As substituting for Mn in AlB2-type MnB2 (P6/mmm) (1 in 8) was studied in GGA-PBEsol (remark: not the ground state; doubtful: it relaxed to a cell whose proportions differ from the given one's by over 8%), where its average DOS within approximately ±0.4 eV of the Fermi level equals 0.397 states/eV per atom, its spin polarisation near the Fermi level equals 3.52 %, its total magnetic moment per cell equals 12.88 Bohr magnetons and its max. atomic spin moment m$_{s}$ equals 2.284 Bohr magnetons.
$\mathrm{Ru_{Zr}}$ in AlB2-type zirconium diboride (sublattice concentration 1/8) was studied in HSE06, where its substitutional energy equals 4.3 eV.
Within HSE06+D3(BJ), an ultrathin sheet of Th$_{2}$S$_{2}$SeH$_{2}$ (R$\bar{3}$m) (3L) is found to have a calculated E$_{g}$ of 3.6 eV.
Within r²SCAN, a (001)-oriented Rh$_{4}$Pd surface (Immm) (20.2 Å thick) is found to have a calculated E$_{g}$ of 0.0 eV.
Within GGA-PBEsol, RhPd$_{4}$Ni$_{4}$ (I4/mmm) is found to have a second-order elastic constant C$_{13}$ of 180.5 GPa, a second-order elastic constant C$_{33}$ of 275.0 GPa, a second-order elastic constant C$_{44}$ of 123.9 GPa, a max. atomic spin moment m$_{s}$ of 0.934 Bohr magnetons, a ν$_{VRH}$ of 0.324 and a speed of sound (longitudinal, polycrystalline) of 5.457 km s⁻¹.
a (110)-oriented RbCl$_{2}$F surface (P4/mmm) (16.8 Å thick) was studied in GGA-PBEsol, where its surface energy per unit area equals 0.1 J m⁻².
Within GGA-PBEsol, $\mathrm{Ge_{Sn}}$ (6-fold site) in PdNiAu$_{2}$Sn$_{4}$ (P2/m) (sublattice concentration 1/16) is found to have a substitutional energy of 0.4 eV.
Within HSE06, a (11$\bar{2}$0)-oriented Ti$_{2}$VMoC$_{4}$ surface (R3m) (6.0 Å thick) (remark: doubtful: it includes the strain energy of another functional's geometry) is found to have a surface energy per unit area of 3.2 J m⁻².
Within LDA, YCo$_{4}$Sn$_{6}$ (I$\bar{4}$2m) is found to have an average DOS within approximately ±0.4 eV of the Fermi level of 0.582 states/eV per atom.
a (110)-oriented strontium mononitride surface (C2/m) (9.0 Å thick) was studied in GGA-PBEsol, where its calculated E$_{g}$ equals 0.0 eV.
$\mathrm{Cu_{Au}}$ in MnPd$_{9}$Au$_{2}$ (P4/mmm) (sublattice concentration 1/4) was studied in HSE06 (remark: doubtful), where its spin polarisation near the Fermi level equals -31.91 % and its total magnetic moment per cell equals 13.83 Bohr magnetons.
Within HSE06, a (001)-oriented CrFe$_{2}$Pd$_{8}$ surface (C2/m) (11.6 Å thick) (remark: not the ground state) is found to have an average DOS within approximately ±0.2 eV of the Fermi level of 0.379 states/eV per atom, a spin polarisation near the Fermi level of -33.43 % and a max. atomic spin moment m$_{s}$ of 3.804 Bohr magnetons.